DFT results

compound & system & theory & remark & result \\
\hline
HfO$_2$($\bar{1}$11) (monoclinic, fluorinated, 18.3 F/nm²) & one impact of a neutral 75 eV Ar atom, normal incidence, impact parameter 1.14 Å to F (1.0 Å above the top) and 1.30 Å to Hf (0.5 Å below the top), slab at 0 K, at the instant of peak force on the projectile & r²SCAN molecular dynamics & one trajectory, not a mean & force acting on the projectile 39.6 eV/Å; projectile–nearest Hf distance 1.73 Å; projectile depth below the topmost host atom (negative if above) -0.31 Å; kinetic energy (KE) of the impinging particle 38.13 eV \\
isolated h-BN monolayer & one impact of a neutral 25 eV H atom, incident along the normal, aimed at a point 0.1 Å from the highest B atom, on a line that passes 0.10 Å from B at the top and 1.38 Å from N at the top, slab at 0 K, at the moment of the greatest force on the projectile & r²SCAN molecular dynamics & one trajectory, not a mean & force acting on the projectile 123.3 eV/Å; projectile–nearest B distance 0.54 Å; projectile depth below the topmost host atom (negative if above) -0.51 Å; kinetic energy (KE) of the impinging particle 0.68 eV \\